DFT results

Crystal & Case & Method & Remark & log10 of the Ru(0001)/SiOCH uptake rate ratio at 150 °C & log10 of the Ru(0001)/SiOCH uptake rate ratio at 250 °C & log10 of the Ru(0001)/SiOCH uptake rate ratio at 350 °C \\
\hline
clean Ru(0001) vs. SiOCH modelled as methylated a-SiO$_{2}$ with 2.8 Si-CH$_{3}$/nm² and 1.4 OH/nm² & initial uptake of RuO4 after the inhibitor aniline (100 Pa; a full layer wherever it stays), precursor gas at 10 Pa & transition-state theory on optB88-vdW//r2SCAN+rVV10 (no better than guessing on published processes) & r2SCAN+rVV10 missed its lab check on sticking probabilities; first steps on ideal surfaces, not a film's selectivity; one patch of a glass that a learned potential made; the slab may have a lower form; this approach missed its lab check on selectivity; uptake on Ru(0001) may be too high; uptake on SiOCH is rough & 12.0 & 10.5 & 9.5 \\